Calculated properties

formula & space group & theory & atomic volume [Å³ per atom] \\
\hline
monoclinic TlAu3O6 & C2/m & rVV10 & 15 \\
monoclinic Mg2Zn2S3Te & Cm & PET-MAD-S 1.6 (machine-learned potential) & 23 \\
orthorhombic ordered LaP0.2As0.8 & Immm & r2SCAN meta-GGA & 29 \\
hexagonal TaRu3 & P6_3/mmc & r2SCAN+D3(BJ)-ATM & 14 \\
monoclinic Y5Ru2O12 & C2/m & SevenNet-l3i5 (machine-learned potential) & 13 \\
Cs3RbPd2H8 & P-4 & SevenNet-l3i5 (machine-learned potential) & 25 \\
hexagonal Sr6PtBi2 & P-62m & DFT (PBEsol) & 35 \\
Zr3AlN & Cmcm & DFT (PBEsol) & 17 \\